Calculated properties

Formula & Case & Functional & Remark & Result \\
\hline
an O vacancy near the interface of Al2O3 on Al0.25Ga0.75N(0001) & 3.1 Å into the amorphous Al2O3 from interface 1, the Ga face, (0001), of Al0.25Ga0.75N against Al2O3, at a site bonded to 3 Al & hybrid DFT (HSE06) & one site in one model & total spin magnetisation in charge state 0 0.00 Bohr magnetons; shortest Al···Al separation across the vacancy, charge state 0 2.96 Å \\
gas-phase protolysis Co(Me-amd)2 + N2H4 → Co(Me-amd)(NH2NH) + HMe-amd & HMe-amd: N,N'-dimethylacetamidine, Me-amd: N,N'-dimethylacetamidinate & PBE0-D3(BJ)//ωB97X-D3(BJ) & the same calculation in ωB97M-V missed its lab check on activation energies; the saddle lies below the separated products & quartet-path enthalpy barrier at 298 K measured from the separated reactants -40.8 kJ mol⁻¹ \\
HF-assisted aqueous H$_{2}$O$_{2}$ oxidation of Si-H in the Si(SiH$_{3}$)(OH)$_{2}$-H model cluster of silicon & 3 additional explicit water molecules, 1 M preassociated etchant, stepwise oxidation & ωB97M-V/SMD//B3LYP-D4 & this method missed its lab check; probably too high, as this functional overestimates saddles with a long O-O bond & free energy of the second transition state with respect to the isolated reactants, H–O bond making, Si–H bond breaking, O–O bond breaking and 2 H transfers, 25 °C 115.6 kJ mol⁻¹ \\
gaseous PO2(OH) & name: hydroxodioxophosphorus & binary-encounter-Bethe (BEB) theory on G0W0 levels//ωB97X-D3(BJ) & not checked against measurements & electron ionization (EI) cross-section peak energy 94 eV \\
bare Ru(0001) & ordered monolayer of the amine C10H6F17N (R-NH2 → RNH2*, R = 1H,1H,2H,2H-perfluorodecyl), 2.27 molecules per nm², 1 per cell & rev-vdW-DF2 & this kind of calculation missed its lab check & SAM thickness (uncoated surface's top atom to molecules' top atom, H atoms excluded) 10.2 Å \\
amorphous In-Ga-Zn-O (In:Ga:Zn = 1:3:6) & In atom (bonded to 5 O; 3.32 Å from the defect) at an O vacancy holding one H (charge +1; as H on metal; the missing O was bonded to 3 In and 1 Zn; nearest metals In at 2.2 Å, In at 2.5 Å, Zn at 2.5 Å, In at 2.5 Å and In at 3.0 Å) & HSE06 on r²SCAN geometries & such values missed their lab check, which had only other elements; a learned potential made the glass & C_Q (e²qQ/h) of ¹¹⁵In -150 MHz \\
outward P diffusion step at the CoSi$_{2}$(110) surface terminated by Co and Si & from the preferred subsurface site in the top 2.15 Å to the preferred adsorption site, at 1.2 P atoms per nm² & BEEF-vdW on rescaled rev-vdW-DF2 geometries & not checked against measurements; the saddle leads to a state with a displaced host atom; not the effective barrier, as the route passes a lower minimum that would trap the atom & saddle-point energy relative to the initial site, ZPE not included 0.10 eV \\
bare InN(10-10) surface & reaction N2H4(g) → NH2* + NH2* (dissociative adsorption; NH2 goes to the N atom and NH2 to the In atom) at two top atoms that face each other across a trough (bare In and bare N), cell cross-section 1.61 nm² parallel to the surface & r²SCAN+rVV10 & - & transition-state interatomic distance of the N–N bond made in the reaction 2.05 Å; TS distance between the N and In atoms that become bonded 2.21 Å; TS bond length of the N–N bond that is cleaved 1.97 Å; lower bound on the TS imaginary frequency 415 cm^-1 \\
gas-phase dissociative electron attachment e⁻ + TeMePh → TePh⁻ + CH3 & - & ωB97M-V//ωB97X-D3(BJ) & not checked against measurements & thermochemical onset at 0 K 0.09 eV \\
3C-SiC (F-43m) with Ti on 6.25% of the Si sites (3.0×10²¹ cm⁻³) & periodic array of neutral dopants, at the undoped r2SCAN lattice, no spin-orbit coupling & LAK on r²SCAN geometries & not checked against measurements & lowest Ti d-level centroid in the CB, E − E$_{VBM}$ 3.44 eV; low-energy edge of the lowest titanium d level in the conduction band above the valence-band edge 2.92 eV; lowest CB-resonant Ti d band top above the valence-band top 4.00 eV; filling of the lowest Ti d level in the conduction band 0.0 %; localization on Ti of the lowest Ti d level in the CB 69 % \\
gas-phase abstraction Ru(cymene)(chd) + OH → Ru(cyclo[CH2CHCHCHCHCH])(cymene) + H2O & chd: 1,3-cyclohexadiene, cymene: p-cymene & ωB97M-V//ωB97X-D3(BJ) & this method missed its lab check on transition metals' reaction enthalpies & enthalpy change from reactants to products at 298 K -134.5 kJ mol⁻¹; Δ$_{r}$G(100 °C, 1 bar) -142.3 kJ mol⁻¹; Δ$_{r}$G(200 °C, 1 bar) -144.2 kJ mol⁻¹; Δ$_{r}$G(300 °C, 1 bar) -146.2 kJ mol⁻¹; Δ$_{r}$G(400 °C, 1 bar) -148.2 kJ mol⁻¹ \\
Si$_{2}$H$_{6}$* → 2 SiH$_{3}$* over Co–Si-terminated CoSi(100) bearing 3.4 CH$_{2}$CHCH$_{2}$ per nm² & 1.17 nm² of surface per periodic cell & rev-vdW-DF2 & this method missed its lab check on clean surfaces' barriers; the layer rearranges into a higher form than its reference, and a lower one may exist; only an estimate, as no saddle converged & E$_{a}$ of the reverse step, with the products adsorbed apart as the reference 1.03 eV; transition-state energy referenced to the vapor-phase reactant -0.74 eV; transition-state energy relative to that on the clean surface, both referenced to the gas phase 1.00 eV \\